Simulation summary

formula & symmetry & system & functional & theoretical band gap Eg [eV] \\
\hline
Sc2InAl2N5 & R3m & - & DFT-PBEsol & 0.82 \\
PbZn3Se3Te & No. 160 & lattice parameters set to CdZn3Se3Te values & DFT-HSE06 & 1.54 \\
vacancy-ordered double perovskite Rb2TiCl6 & - & - & DFT-PBEsol & 2.11 \\
Ti2N & No. 164 & under +1.2% shear between [11-20] and [1-100] & HSE03 & 0.00 \\
Cu2AlBSe4 & No. 82 & - & DFT-HSE06 & 2.65 \\
CsAgCaTe2 & No. 119 & - & HSEsol & 2.44 \\
YSeF & P-6m2 & - & WC & 1.32 \\
TaRhSn & F-43m & +1.5% biaxial strain in the (001) plane & GLLB-SC & 1.46 \\
Sr2OIBr & Ima2 & - & DFT-HSE06 & 4.62 \\
Hf2SnSSe5 & P3m1 & - & DFT (LDA) & 0.31 \\
LiCrO2 & No. 13 & - & DFT-HSE06 & 4.51 \\
Hg2ZnSTe2 & Cm & - & HISS+SOC & 0.66 \\